Relaxed structures from a DFT study of a Ge dangling bond (backed by two Si and one Ge) near the interface of SiO2 on relaxed Si0.5Ge0.5(001)

They can include metastable forms and reference structures, such as a clean host or a free molecule. Learned potentials proposed many of the starting structures, and made any amorphous part.

A reaction's end (FGe47H4O72Si89, net moment 1 μB), relaxed in r2SCAN:
213
Lattice="11.1006 0 0 0 11.1006 0 0.0499 0.6202 30.3851" pbc="T T T"
O 10.379 5.548 0.061
O 10.895 0.427 0.306
Si 6.58 6.33 0.323
Ge 1.553 7.242 0.443
O 3.445 11.069 0.432
Ge 6.583 1.162 0.526
Si 4.681 4.798 0.588
Si 0.895 1.535 0.826
O 5.27 9.314 0.763
Si 9.896 10.308 0.78
Si 9.462 4.47 0.869
Si 2.653 0.384 1.837
Si 2.838 5.731 1.832
Ge 5.601 2.991 1.877
Ge 0.073 8.615 1.904
Si 8.192 0.188 2.039
Ge 10.916 3.107 2.138
Si 8.056 5.822 2.122
Si 5.76 8.434 2.051
Ge 4.094 1.664 3.277
Si 1.427 4.428 3.312
Ge 4.112 7.186 3.284
Ge 9.655 7.226 3.285
Si 1.494 9.938 3.294
Si 6.976 9.873 3.448
Ge 9.543 1.613 3.455
Si 6.899 4.302 3.453
Ge 5.489 0.203 4.701
Ge 11.097 0.168 4.691
Si 2.757 3.043 4.716
Ge 5.464 5.722 4.739
Ge 11.077 5.781 4.683
Si 2.777 8.584 4.732
Si 8.363 8.564 4.8
Si 8.272 3.026 4.864
Ge 1.404 1.6 6.09
Si 9.701 4.398 6.134
Ge 6.958 7.119 6.11
Ge 1.387 7.178 6.108
Si 4.127 9.93 6.12
Ge 6.903 1.581 6.164
Si 4.083 4.38 6.154
Si 9.714 9.929 6.153
Si 2.757 0.179 7.502
Si 8.316 0.176 7.51
Ge 5.512 3.018 7.541
Ge 11.108 3.014 7.502
Si 2.722 5.744 7.509
Si 8.315 5.724 7.519
Ge 5.554 8.569 7.493
Ge 11.103 8.57 7.551
Ge 4.109 1.582 8.916
Ge 9.69 1.585 8.89
Si 1.399 4.367 8.908
Si 6.964 4.358 8.914
Ge 4.123 7.146 8.874
Ge 9.665 7.138 8.915
Si 1.426 9.924 8.927
Si 6.962 9.919 8.897
Si 2.766 3.013 10.29
Si 8.338 2.987 10.282
Ge 5.531 5.726 10.274
Ge 11.074 5.699 10.297
Si 2.786 8.541 10.295
Si 8.294 8.554 10.283
Ge 5.559 11.279 10.299
Ge 11.108 11.283 10.309
Si 9.667 9.899 11.649
Ge 1.432 1.617 11.708
Ge 6.991 1.601 11.703
Si 9.679 4.324 11.694
Si 4.131 4.362 11.674
Ge 1.422 7.094 11.673
Ge 6.939 7.136 11.679
Si 4.158 9.898 11.673
Si 8.293 5.688 13.032
Ge 11.056 8.501 12.998
Si 2.831 11.282 13.04
Ge 11.117 3.02 13.128
Ge 5.584 3.067 13.07
Si 2.759 5.662 13.094
Ge 5.521 8.524 13.097
Si 8.354 11.256 13.072
Si 1.382 9.898 14.279
Ge 4.247 1.592 14.438
Ge 9.696 7.01 14.41
Si 7.014 9.851 14.427
Ge 9.696 1.587 14.488
Si 6.928 4.462 14.525
Ge 4.069 7.097 14.485
Si 1.444 4.327 14.581
Si 2.616 8.53 15.734
Si 8.313 3.045 15.818
Si 8.372 8.459 15.773
Ge 0.073 11.225 15.79
Ge 5.705 11.247 15.824
Si 2.815 2.872 15.916
Ge 0.038 5.748 15.97
Ge 5.509 5.845 15.988
Si 10.181 9.398 16.945
Ge 3.742 10.257 16.881
Si 2.002 0.849 16.998
Si 0.827 7.756 17.092
Si 7.139 1.556 17.164
Ge 9.814 4.165 17.344
Si 4.224 4.253 17.267
Si 6.964 7.313 17.299
H 10.815 3.092 17.798
O 8.382 0.915 18.067
O 7.644 6.198 18.264
O 6.402 8.464 18.341
H 3.941 9.866 18.339
Si 5.501 2.617 18.423
O 3.289 5.053 18.403
O 9.774 9.801 18.494
O 1.825 0.739 18.66
O 1.049 7.651 18.739
O 4.324 1.548 18.842
Si 8.807 5.451 19.102
Si 8.923 10.986 19.192
O 0.886 5.184 19.547
Si 2.891 1.533 19.591
Si 2.365 4.567 19.647
O 9.843 6.59 19.643
O 2.227 2.987 19.675
O 6.193 3.085 19.813
Si 0.346 6.684 19.833
Si 6.578 9.096 19.825
O 7.596 10.346 19.87
O 9.902 0.624 20.268
O 8.12 4.746 20.402
O 5.13 9.604 20.372
Si 6.676 4.179 20.882
O 5.565 5.353 20.907
O 7.117 7.979 20.888
O 3.168 0.989 21.073
O 2.973 4.99 21.075
O 3.92 7.392 21.116
O 0.722 7.153 21.328
Si 4.206 5.875 21.587
Si 4.346 8.873 21.596
Si 10.435 11.335 21.755
O 3.035 9.681 22.049
O 9.949 9.811 21.97
O 0.927 11.365 22.074
O 6.767 3.425 22.296
Si 2.53 11.21 22.259
Si 6.884 7.941 22.496
O 9.707 1.194 22.814
O 5.452 8.674 22.792
Si 0.587 6.876 22.911
O 6.903 6.415 23.017
O 11.068 5.42 23.224
O 4.239 5.75 23.2
O 8.045 8.675 23.311
Si 9.592 9.076 23.357
O 10.65 7.903 23.576
O 3.101 0.566 23.701
O 2.008 7.029 23.655
Si 6.502 3.013 23.834
O 5.099 2.252 24.043
O 9.658 3.46 23.984
Si 9.214 1.94 24.148
O 7.607 1.919 24.269
Si 10.114 4.917 24.427
Si 3.232 6.258 24.368
Si 7.216 5.889 24.525
O 9.717 10.039 24.613
O 6.61 4.391 24.7
O 8.822 5.856 24.673
Si 4.001 1.339 24.806
O 2.726 4.972 25.19
O 3.982 7.282 25.359
O 9.824 1.316 25.513
O 3.006 2.375 25.542
O 6.59 6.956 25.576
O 10.935 4.847 25.811
Si 10.2 10.885 25.862
O 4.663 11.458 25.935
O 0.698 10.749 26.072
Si 3.124 3.818 26.236
Si 5.251 7.476 26.349
O 4.597 4.066 26.845
O 5.282 9.031 26.816
O 9.473 10.305 27.192
Si 4.493 10.408 27.187
O 2.905 10.124 27.327
Si 10.607 4.805 27.384
O 2.17 3.842 27.518
Si 1.49 10.853 27.486
O 9.05 5.158 27.633
O 5.106 6.525 27.651
O 1.608 1.302 27.885
O 10.861 3.318 28.003
Si 5.167 4.955 28.063
O 0.437 5.936 28.094
Si 1.265 2.8 28.337
O 6.656 4.348 28.279
Si 10.118 9.686 28.54
O 10.126 8.072 28.607
O 0.589 10.109 28.608
O 4.987 10.979 28.645
Si 7.993 5.045 28.843
Si 0.058 6.99 29.262
O 7.546 6.496 29.382
O 4.341 4.846 29.457
H 7.373 2.223 29.66
O 9.306 10.294 29.794
O 1.563 2.928 29.91
O 8.677 4.252 30.1
H 6.2 8.249 30.159
F 2.866 8.911 30.177
Si 4.97 11.251 30.27

A reaction's end (FGe47H4O72Si89, net moment 1 μB), relaxed in r2SCAN:
213
Lattice="11.1006 0 0 0 11.1006 0 0.0499 0.6202 30.3851" pbc="T T T"
O 3.807 0.419 -0.001
O 10.534 5.55 0.185
O 10.977 0.339 0.348
Ge 6.852 1.227 0.487
O 5.35 9.427 0.47
Ge 1.659 7.268 0.559
Si 4.73 4.791 0.708
Si 6.604 6.379 0.712
Si 0.996 1.443 0.783
Si 9.949 10.263 0.844
Si 9.562 4.466 0.92
Si 2.983 0.376 1.447
Si 5.816 8.411 1.671
H 2.94 10.03 1.807
Ge 5.695 2.933 1.894
Si 2.889 5.715 1.923
Ge 0.104 8.576 1.988
Si 8.275 0.162 2.094
Ge 11.004 3.001 2.129
Si 8.188 5.686 2.302
Ge 4.137 1.561 3.211
Ge 4.217 7.251 3.22
Si 1.455 4.377 3.33
Si 6.974 9.755 3.314
Ge 9.713 7.179 3.381
Ge 9.59 1.596 3.503
Si 6.926 4.212 3.54
Si 1.316 9.858 3.564
Ge 5.514 11.189 4.634
Si 2.797 2.957 4.672
Ge 0.025 5.717 4.734
Ge 5.483 5.712 4.727
Si 2.83 8.542 4.753
Si 8.345 8.529 4.79
Ge 11.018 0.159 4.852
Si 8.294 2.955 4.931
Ge 1.438 1.575 6.119
Si 4.095 4.328 6.121
Ge 1.439 7.117 6.13
Ge 6.97 7.078 6.122
Si 4.154 9.897 6.135
Ge 6.905 1.472 6.154
Si 9.722 4.353 6.173
Si 9.641 9.875 6.225
Ge 0.034 2.978 7.532
Ge 5.526 2.962 7.508
Si 2.75 5.673 7.524
Si 8.331 5.692 7.533
Ge 0.015 8.521 7.543
Ge 5.567 8.527 7.507
Si 2.781 11.245 7.515
Si 8.28 11.223 7.577
Ge 9.694 1.548 8.899
Ge 4.12 1.559 8.92
Si 1.409 4.334 8.935
Si 6.97 4.311 8.9
Ge 4.134 7.099 8.879
Ge 9.677 7.104 8.925
Si 1.43 9.888 8.922
Si 6.939 9.873 8.946
Si 2.776 2.979 10.302
Si 8.344 2.958 10.283
Ge 5.544 5.684 10.271
Ge 11.079 5.669 10.31
Si 2.787 8.503 10.291
Si 8.302 8.518 10.297
Ge 11.114 11.246 10.311
Ge 5.546 11.253 10.32
Ge 1.432 1.585 11.71
Ge 6.992 1.577 11.702
Si 4.136 4.335 11.675
Si 9.679 4.299 11.7
Ge 1.42 7.07 11.676
Ge 6.943 7.098 11.681
Si 4.146 9.868 11.678
Si 9.669 9.871 11.654
Si 8.296 5.664 13.04
Ge 11.054 8.475 13
Si 2.822 11.253 13.044
Ge 5.587 3.043 13.068
Ge 11.117 2.995 13.125
Si 2.759 5.639 13.087
Ge 5.522 8.5 13.092
Si 8.353 11.235 13.068
Si 1.37 9.876 14.281
Ge 4.244 1.571 14.429
Ge 9.691 6.996 14.418
Si 7.011 9.837 14.422
Ge 9.689 1.568 14.482
Si 6.923 4.442 14.52
Ge 4.06 7.08 14.474
Si 1.442 4.311 14.573
Si 2.611 8.512 15.728
Si 8.307 3.028 15.807
Si 8.369 8.455 15.776
Ge 0.06 11.207 15.784
Ge 5.698 11.232 15.82
Si 2.813 2.856 15.901
Ge 0.04 5.734 15.965
Ge 5.5 5.831 15.969
Ge 3.732 10.244 16.869
Si 1.992 0.836 16.974
Si 10.174 9.396 16.962
Si 0.822 7.749 17.088
Si 7.125 1.551 17.156
Si 4.215 4.248 17.249
Ge 9.808 4.15 17.326
Si 6.937 7.311 17.275
H 10.798 3.079 17.804
O 8.363 0.913 18.063
O 7.621 6.191 18.229
O 6.361 8.45 18.323
H 3.918 9.86 18.33
Si 5.486 2.616 18.415
O 3.263 5.063 18.361
O 9.774 9.821 18.511
O 1.807 0.73 18.635
O 1.054 7.646 18.734
O 4.312 1.538 18.819
Si 8.793 5.454 19.058
Si 8.892 10.99 19.198
O 0.856 5.173 19.508
Si 2.873 1.533 19.556
O 2.213 2.989 19.624
Si 2.342 4.569 19.604
O 9.824 6.602 19.587
O 6.173 3.076 19.813
Si 0.324 6.674 19.803
Si 6.53 9.093 19.803
O 7.558 10.334 19.846
O 9.823 0.653 20.3
O 5.084 9.611 20.345
O 8.106 4.761 20.36
Si 6.673 4.19 20.855
O 5.54 5.344 20.895
O 7.061 7.98 20.875
O 3.138 0.997 21.04
O 2.947 4.996 21.03
O 3.889 7.401 21.099
O 0.678 7.118 21.309
Si 4.175 5.878 21.558
Si 4.298 8.89 21.575
Si 10.38 11.373 21.78
O 2.99 9.703 22.037
O 9.893 9.851 21.999
O 0.881 11.389 22.034
Si 2.479 11.235 22.225
O 6.85 3.459 22.273
Si 6.822 7.957 22.481
O 5.4 8.708 22.774
O 9.704 1.24 22.873
Si 0.516 6.841 22.887
O 6.814 6.437 23.01
O 10.976 5.394 23.214
O 4.184 5.748 23.169
O 7.985 8.682 23.296
Si 9.534 9.067 23.355
O 10.577 7.875 23.531
O 1.93 6.984 23.639
O 3.018 0.642 23.66
Si 6.495 3.033 23.787
O 5.08 2.27 23.87
Si 9.211 1.936 24.24
O 9.737 3.436 24.23
O 7.598 1.972 24.301
Si 3.185 6.259 24.339
Si 10.068 4.967 24.484
Si 7.118 5.892 24.51
O 8.719 5.835 24.648
O 9.664 9.97 24.65
Si 4.009 1.389 24.701
O 6.503 4.399 24.673
O 2.754 4.98 25.208
O 3.914 7.34 25.284
O 9.779 1.226 25.578
O 3.111 2.407 25.571
O 6.501 6.941 25.583
O 4.744 11.473 25.732
O 10.882 5.152 25.862
Si 10.193 10.8 25.888
O 0.702 10.648 26.044
Si 3.156 3.848 26.278
Si 5.16 7.534 26.297
O 5.236 9.093 26.702
O 4.59 4.14 26.96
Si 4.575 10.532 27.051
O 9.508 10.222 27.239
Si 10.585 5.071 27.441
O 2.985 10.417 27.359
O 2.117 3.853 27.487
Si 1.471 10.924 27.453
O 4.94 6.667 27.645
O 1.288 1.388 27.756
O 9.088 5.607 27.778
O 10.75 3.543 27.99
Si 5.142 5.127 28.111
O 0.563 6.045 28.174
Si 1.114 2.889 28.279
O 6.699 4.719 28.281
O 5.293 11.135 28.385
Si 10.187 9.686 28.603
O 0.663 10.113 28.605
O 10.196 8.087 28.778
Si 7.974 5.447 28.941
Si 0.179 7.038 29.392
O 4.392 4.977 29.538
O 7.439 6.845 29.613
H 7.772 2.402 29.76
O 1.462 2.932 29.847
O 9.355 10.312 29.835
Si 5.272 11.426 29.996
O 8.633 4.518 30.109
F 2.946 8.964 30.292

A reaction's end (FGe47H4O72Si89, net moment 1 μB), relaxed in r2SCAN:
213
Lattice="11.1006 0 0 0 11.1006 0 0.0499 0.6202 30.3851" pbc="T T T"
O 5.916 9.373 0.048
O 10.497 5.55 0.161
O 11.001 0.348 0.34
Ge 6.728 1.274 0.491
Ge 1.655 7.252 0.538
O 3.763 10.904 0.485
Si 4.701 4.805 0.733
Si 1.032 1.448 0.783
Si 6.561 6.373 0.763
Si 9.944 10.287 0.818
Si 9.537 4.474 0.923
Si 5.823 8.522 1.464
Si 2.828 0.293 1.772
H 4.372 8.636 1.834
Ge 5.669 2.966 1.929
Si 2.857 5.688 1.94
Si 8.23 0.167 2.046
Ge 0.121 8.59 1.952
Ge 10.992 3.003 2.098
Si 8.188 5.699 2.314
Ge 4.164 1.592 3.283
Si 1.442 4.342 3.339
Si 6.944 9.725 3.263
Si 1.606 9.895 3.283
Ge 9.75 7.181 3.366
Ge 9.626 1.536 3.458
Ge 4.179 6.975 3.471
Si 6.991 4.17 3.56
Ge 5.547 11.17 4.641
Ge 0.077 0.098 4.689
Si 2.803 2.963 4.719
Ge 0.036 5.705 4.734
Si 2.858 8.513 4.748
Si 8.356 8.528 4.744
Si 8.365 2.893 4.925
Ge 5.576 5.567 4.866
Ge 1.447 1.539 6.106
Ge 1.452 7.108 6.128
Ge 7.02 7.079 6.134
Si 4.18 9.874 6.132
Si 9.734 9.87 6.12
Ge 6.947 1.445 6.155
Si 4.112 4.264 6.207
Si 9.746 4.332 6.172
Ge 5.561 2.898 7.55
Ge 0.057 2.955 7.526
Si 2.775 5.678 7.536
Si 8.361 5.674 7.539
Ge 0.024 8.508 7.529
Ge 5.596 8.513 7.509
Si 2.801 11.222 7.509
Si 8.364 11.197 7.525
Ge 4.141 1.509 8.941
Ge 9.72 1.531 8.897
Si 1.438 4.314 8.929
Si 6.993 4.295 8.906
Ge 4.163 7.094 8.889
Ge 9.706 7.085 8.927
Si 1.445 9.869 8.914
Si 7.002 9.858 8.914
Si 8.368 2.942 10.283
Si 2.803 2.96 10.302
Ge 11.108 5.65 10.307
Ge 5.566 5.669 10.277
Si 2.807 8.494 10.292
Si 8.329 8.499 10.295
Ge 0.037 11.231 10.31
Ge 5.594 11.218 10.314
Ge 1.451 1.574 11.711
Ge 7.013 1.564 11.7
Si 4.156 4.322 11.678
Si 9.7 4.287 11.699
Ge 1.441 7.056 11.675
Ge 6.964 7.09 11.684
Si 4.174 9.853 11.676
Si 9.69 9.859 11.653
Si 8.317 5.655 13.04
Ge 11.074 8.462 12.999
Si 2.848 11.244 13.041
Ge 0.033 2.985 13.128
Ge 5.607 3.031 13.068
Si 2.776 5.628 13.089
Ge 5.54 8.487 13.097
Si 8.372 11.226 13.067
Si 1.39 9.866 14.278
Ge 4.257 1.568 14.43
Ge 9.708 6.989 14.422
Si 7.024 9.834 14.424
Ge 9.702 1.561 14.485
Si 6.939 4.435 14.519
Ge 4.071 7.072 14.476
Si 1.453 4.307 14.576
Si 2.622 8.505 15.735
Si 8.32 3.025 15.813
Si 8.382 8.452 15.776
Ge 0.075 11.198 15.778
Ge 5.708 11.23 15.82
Si 2.825 2.854 15.901
Ge 0.053 5.73 15.977
Ge 5.511 5.824 15.966
Ge 3.742 10.242 16.869
Si 2.002 0.834 16.97
Si 10.184 9.394 16.965
Si 0.833 7.748 17.103
Si 7.122 1.558 17.158
Ge 9.814 4.151 17.338
Si 4.213 4.256 17.253
Si 6.941 7.311 17.267
H 10.802 3.08 17.823
O 8.354 0.908 18.062
O 7.627 6.195 18.224
O 6.353 8.449 18.309
H 3.925 9.866 18.332
Si 5.486 2.631 18.42
O 3.26 5.076 18.363
O 9.781 9.827 18.51
O 1.813 0.731 18.63
O 4.316 1.549 18.823
O 1.057 7.657 18.753
Si 8.794 5.464 19.063
Si 8.885 10.988 19.196
O 0.857 5.191 19.531
Si 2.871 1.546 19.551
O 2.204 3 19.603
Si 2.341 4.58 19.607
O 9.823 6.616 19.59
O 6.16 3.11 19.817
Si 0.32 6.691 19.825
Si 6.518 9.086 19.792
O 7.556 10.318 19.842
O 9.806 0.668 20.294
O 5.072 9.613 20.332
O 8.096 4.786 20.367
Si 6.659 4.224 20.861
O 5.529 5.381 20.907
O 7.032 7.962 20.86
O 3.129 1.022 21.039
O 2.95 4.987 21.038
O 3.846 7.415 21.087
O 0.65 7.138 21.336
Si 4.154 5.901 21.566
Si 4.275 8.901 21.561
Si 10.364 11.393 21.774
O 2.98 9.73 22.03
O 9.878 9.872 21.993
O 0.866 11.409 22.02
Si 2.463 11.26 22.219
O 6.833 3.499 22.28
Si 6.796 7.95 22.468
O 5.376 8.703 22.758
O 9.689 1.259 22.867
Si 0.499 6.892 22.922
O 6.799 6.442 23.031
O 4.159 5.801 23.18
O 10.968 5.447 23.271
O 7.962 8.684 23.261
Si 9.498 9.1 23.349
O 10.568 7.937 23.565
O 2.987 0.677 23.654
O 1.919 7.056 23.658
Si 6.471 3.067 23.789
O 5.051 2.311 23.855
Si 9.171 1.963 24.222
O 9.67 3.472 24.173
O 7.559 1.982 24.286
Si 3.175 6.331 24.357
Si 10.035 4.982 24.508
Si 7.101 5.923 24.541
O 9.544 10.029 24.631
Si 3.978 1.436 24.687
O 6.494 4.424 24.694
O 8.704 5.876 24.693
O 2.732 5.059 25.231
O 3.912 7.411 25.3
O 3.087 2.473 25.539
O 9.728 1.273 25.577
O 6.482 6.984 25.604
O 4.701 11.517 25.724
O 10.838 5.066 25.9
Si 10.11 10.832 25.871
O 0.617 10.659 25.987
Si 3.131 3.901 26.272
Si 5.15 7.596 26.328
O 5.231 9.158 26.757
O 4.559 4.187 26.968
Si 4.492 10.581 27.042
O 9.45 10.232 27.224
O 2.9 10.358 27.235
Si 1.413 10.919 27.38
O 2.085 3.87 27.476
Si 10.565 5.041 27.483
O 1.283 1.39 27.685
O 4.922 6.71 27.664
O 9.074 5.592 27.823
O 10.754 3.534 28.088
Si 5.12 5.166 28.122
O 0.545 6.05 28.162
Si 1.13 2.869 28.278
O 6.673 4.739 28.279
O 5.011 11.316 28.404
Si 10.154 9.694 28.578
O 0.626 10.127 28.555
O 10.18 8.097 28.768
Si 7.942 5.447 28.972
Si 0.157 7.039 29.38
O 4.382 5 29.556
H 7.615 2.427 29.726
O 7.396 6.833 29.657
O 1.587 2.841 29.821
O 9.351 10.337 29.814
Si 5.217 11.378 30.03
O 8.588 4.504 30.137
F 2.965 8.899 30.232

A reaction's end (FGe47H4O72Si89, net moment 1 μB), relaxed in r2SCAN:
213
Lattice="11.1006 0 0 0 11.1006 0 0.0499 0.6202 30.3851" pbc="T T T"
O 10.439 5.536 0.119
O 10.945 0.38 0.332
O 5.339 9.171 0.405
Ge 6.637 1.183 0.544
Ge 1.665 7.374 0.531
O 3.531 10.961 0.464
Si 4.688 4.807 0.685
Si 6.621 6.298 0.744
Si 0.961 1.485 0.797
Si 9.919 10.294 0.818
Si 9.53 4.452 0.914
Si 5.866 8.304 1.742
Si 2.696 0.33 1.835
Ge 5.602 2.953 1.923
Si 2.846 5.763 1.872
Ge 0.073 8.586 1.954
Si 8.231 0.184 2.058
Ge 10.986 3.048 2.116
Si 8.196 5.651 2.33
Ge 4.232 7.186 3.24
Ge 4.112 1.601 3.299
Si 1.46 4.396 3.32
Si 6.977 9.766 3.312
Si 1.517 9.908 3.314
Ge 9.707 7.184 3.379
Ge 9.602 1.588 3.469
Si 6.928 4.173 3.554
Ge 0.032 0.136 4.712
Ge 5.521 0.094 4.653
Si 2.779 3.001 4.723
Ge 0.03 5.728 4.727
Ge 5.508 5.683 4.748
Si 2.853 8.542 4.702
Si 8.35 8.534 4.787
Si 8.322 2.93 4.931
Ge 1.426 1.573 6.11
Ge 1.46 7.136 6.101
Ge 6.98 7.084 6.124
Si 4.154 9.887 6.125
Si 9.721 9.894 6.143
Ge 6.93 1.467 6.162
Si 4.111 4.34 6.153
Si 9.731 4.358 6.164
Ge 0.034 2.979 7.528
Ge 5.545 2.957 7.515
Si 2.762 5.702 7.523
Si 8.343 5.696 7.528
Ge 0.036 8.53 7.52
Ge 5.573 8.53 7.505
Si 2.786 11.247 7.501
Si 8.343 11.215 7.537
Ge 4.133 1.552 8.914
Ge 9.707 1.55 8.9
Si 1.425 4.339 8.92
Si 6.985 4.316 8.901
Ge 4.147 7.111 8.887
Ge 9.7 7.111 8.908
Si 1.443 9.892 8.915
Si 6.98 9.873 8.914
Si 2.791 2.983 10.292
Si 8.357 2.961 10.283
Ge 5.557 5.688 10.272
Ge 11.096 5.674 10.299
Si 2.8 8.514 10.292
Si 8.323 8.518 10.286
Ge 0.029 11.25 10.308
Ge 5.579 11.25 10.3
Si 9.683 9.874 11.649
Ge 1.449 1.592 11.706
Ge 7.005 1.579 11.7
Si 4.149 4.337 11.673
Si 9.695 4.304 11.694
Ge 1.434 7.074 11.672
Ge 6.961 7.104 11.677
Si 4.171 9.876 11.669
Si 8.312 5.668 13.037
Ge 11.07 8.48 12.997
Si 2.845 11.261 13.039
Ge 0.031 3.001 13.123
Ge 5.599 3.045 13.067
Si 2.771 5.643 13.087
Ge 5.539 8.505 13.089
Si 8.368 11.239 13.065
Si 1.389 9.882 14.276
Ge 4.258 1.577 14.434
Ge 9.708 7 14.416
Si 7.025 9.842 14.422
Ge 9.704 1.573 14.481
Si 6.936 4.446 14.518
Ge 4.073 7.085 14.472
Si 1.454 4.316 14.576
Si 2.622 8.517 15.73
Si 8.32 3.033 15.809
Si 8.387 8.46 15.772
Ge 0.079 11.213 15.781
Ge 5.712 11.236 15.823
Si 2.825 2.861 15.907
Ge 0.051 5.74 15.971
Ge 5.511 5.835 15.967
Ge 3.745 10.248 16.871
Si 2.006 0.84 16.984
Si 10.188 9.405 16.962
Si 0.833 7.754 17.096
Si 7.136 1.559 17.162
Ge 9.812 4.16 17.334
Si 4.221 4.257 17.256
Si 6.95 7.318 17.265
H 10.802 3.089 17.812
O 8.372 0.925 18.074
O 7.625 6.205 18.235
O 6.373 8.475 18.294
H 3.928 9.862 18.331
Si 5.495 2.627 18.419
O 3.267 5.067 18.37
O 9.792 9.836 18.509
O 1.824 0.731 18.646
O 1.057 7.652 18.745
O 4.322 1.549 18.825
Si 8.792 5.465 19.069
Si 8.909 11 19.204
O 0.86 5.183 19.522
Si 2.886 1.542 19.568
O 2.216 2.994 19.629
Si 2.345 4.575 19.614
O 9.827 6.61 19.598
O 6.179 3.092 19.816
Si 0.327 6.684 19.819
Si 6.542 9.098 19.782
O 7.578 10.333 19.85
O 9.844 0.666 20.303
O 5.096 9.615 20.329
O 8.101 4.776 20.372
O 7.062 7.96 20.83
Si 6.662 4.211 20.861
O 5.532 5.368 20.879
O 2.947 4.997 21.043
O 3.161 1.018 21.056
O 3.871 7.411 21.076
O 0.67 7.132 21.326
Si 4.17 5.895 21.554
Si 4.307 8.892 21.556
Si 10.407 11.394 21.785
O 3.01 9.715 22.028
O 9.931 9.87 21.999
O 0.908 11.416 22.05
Si 2.507 11.247 22.239
O 6.801 3.484 22.285
Si 6.838 7.934 22.438
O 5.417 8.681 22.743
O 9.722 1.258 22.875
Si 0.532 6.875 22.912
O 6.861 6.416 22.978
O 4.199 5.783 23.167
O 8.005 8.669 23.23
O 11.002 5.431 23.26
Si 9.538 9.086 23.344
O 1.955 7.024 23.643
O 10.609 7.924 23.564
O 3.062 0.621 23.681
Si 6.487 3.068 23.81
O 5.086 2.289 23.944
Si 9.21 1.962 24.232
O 9.742 3.46 24.212
O 7.6 2.002 24.287
Si 3.217 6.314 24.345
Si 10.086 4.98 24.515
Si 7.15 5.928 24.502
O 9.57 10.003 24.637
Si 3.997 1.406 24.748
O 6.522 4.441 24.691
O 8.747 5.864 24.679
O 2.804 5.051 25.247
O 3.948 7.421 25.257
O 3.045 2.447 25.527
O 6.539 7.036 25.519
O 9.741 1.253 25.586
O 4.696 11.528 25.85
O 10.893 5.107 25.903
Si 10.119 10.814 25.879
O 0.625 10.651 26.016
Si 3.158 3.866 26.274
Si 5.196 7.573 26.278
O 5.245 9.121 26.764
O 4.607 4.057 26.962
Si 4.485 10.516 27.117
O 9.444 10.224 27.229
O 2.889 10.316 27.286
Si 1.415 10.92 27.409
O 2.13 3.878 27.495
Si 10.617 5.058 27.488
O 5.008 6.593 27.541
O 1.338 1.396 27.698
O 9.111 5.562 27.825
O 10.795 3.54 28.071
Si 5.177 5.081 28.073
O 0.578 6.072 28.187
Si 1.165 2.876 28.288
O 6.726 4.653 28.256
Si 10.14 9.699 28.591
O 0.602 10.169 28.592
O 5.002 11.127 28.553
O 10.187 8.105 28.77
Si 7.978 5.375 28.961
F 3.954 8.262 29.344
Si 0.166 7.058 29.409
O 4.427 4.975 29.508
O 7.428 6.771 29.633
H 7.391 2.296 29.674
O 1.579 2.848 29.843
O 9.311 10.335 29.82
H 4.515 8.813 29.884
O 8.585 4.428 30.149
Si 5.045 11.292 30.188
